[r²SCAN] ekanite (Ca2ThSi8O20): nearest neighbours (Si–O) = 1.59 Å, nearest neighbours (Ca–O) = 2.33 Å, nearest neighbours (Th–O) = 2.41 Å
[r²SCAN+rVV10] orthorhombic TlNiUTe3 in Cmcm, orthorhombic: volume = 29.9 Å³/atom
[r²SCAN] Y2Rh2Sn3 in C2/m: elastic constant (C44) = 68.4 GPa, elastic constant (C55) = 48.6 GPa, elastic constant (C66) = 43.4 GPa, elastic constant (C15) = 4.5 GPa, elastic constant (C25) = -7.3 GPa, elastic constant (C35) = 17.8 GPa
[r²SCAN+rVV10] monoclinic SnBiP in C2/m, monoclinic: interband ε2 (3 eV) = 11, interband ε2 (5 eV) = 6.6
[r²SCAN] monoclinic CsMn(SeO4)2 in C2/m, monoclinic: distance to the next valence band of its spin = 1.04 eV
[r²SCAN+rVV10] UI2F in R3m: calculated least direct gap = 0.84 eV, calculated band gap with spin-orbit coupling = 0.56 eV
[r²SCAN+rVV10] trigonal W2MoTe4S2 in P3m1, trigonal: states at the Fermi level per eV per atom of its element (W 5d) = 0.13, states at the Fermi level per eV per atom of its element (Mo 4d) = 0.085, states at the Fermi level per eV per atom of its element (Te 5s) = 0.00, states at the Fermi level per eV per atom of its element (Te 5p) = 0.032, states at the Fermi level per eV per atom of its element (S 3p) = 0.003
[r²SCAN] tetragonal Hf2NiCu3 in P4mm, tetragonal: interband ε2 (3 eV) = 20, interband ε2 (5 eV) = 11